DFT results

compound	space group	functional	elastic constant C33 [GPa]	elastic constant C44 [GPa]	elastic constant C66 [GPa]	measured
orthorhombic Br3CsPb	-	revTPSS	19.3	5.1	6.0	-
Mo	-	AM05	504	109	109	C44 109.2 GPa (single crystal, 273 K)
Rb2CuCl4	Cmce	r2SCAN+U+rVV10	34.9	16.0	4.5	-
BeAl2O4	Pnma	PBE+D3	500	140	140	-
BN	#216	MS2	832	475	475	C44 480 GPa (cubic)
fluorite CaF2	-	AM05	160	30.9	30.9	C44 33.9 GPa (293 K), C66 33.8 GPa (fluorite, single crystal)
bixbyite In2O3	-	r2SCAN+rVV10	257	65.7	65.7	-
MgCu2-type Al2Ca	-	MS2	123	40.7	40.7	-
tetragonal Mo2N	-	revPBE+D3	437	53.3	162	-
sphalerite-type CdSe	-	revPBE	52.2	21.2	21.2	-
Pt	-	optB88-vdW	298	52.8	52.8	C44 76 GPa (fcc)
fluorite CdF2	Fm-3m	RPBE	146	10.5	10.5	C44 22 GPa (fluorite, single crystal, 295 K)